Computed values

- FePd$_2$Rh in I$\bar{4}$m2, no. 119, P = 4 GPa: GGA-PBEsol density of states within about 0.2 eV of the Fermi level 1.270 states/eV per atom, mean Fermi velocity 2.532 10⁵ m/s, spin polarisation near the Fermi level 8.84 %, largest spin moment on one atom 3.088 μB
- MoAs$_2$ (molybdenum diarsenide) in C2/m, no. 12, same cell size and shape as TaAs$_2$: GGA-PBEsol density of states within about 0.2 eV of the Fermi level 0.424 states/eV per atom
- Mg$_3$Rh$_3$In in R$\bar{3}$m, no. 166: HISS density of states within about 0.2 eV of the Fermi level 0.202 states/eV per atom
- Hf$_2$SnSe$_4$Te$_2$ in P3m1, no. 156: HSE06+D3(BJ) density of states within about 0.2 eV of the Fermi level 0.084 states/eV per atom
- Ta$_3$Cr$_5$ in P4/mmm, no. 123: LDA density of states within about 0.2 eV of the Fermi level 0.624 states/eV per atom
- BaInGa2Ge in Imm2: AM05 density of states within about 0.2 eV of the Fermi level 0.306 states/eV per atom
- CoAg2SnSe4 in I-4: LDA (remark: not the ground state) density of states within about 0.2 eV of the Fermi level 0.531 states/eV per atom, spin polarisation near the Fermi level -41.34 %, largest spin moment on one atom 1.787 μB
- MoCuAl in I4mm, no. 107: r2SCAN+SOC density of states within about 0.2 eV of the Fermi level 0.457 states/eV per atom, mean Fermi velocity 4.985 10⁵ m/s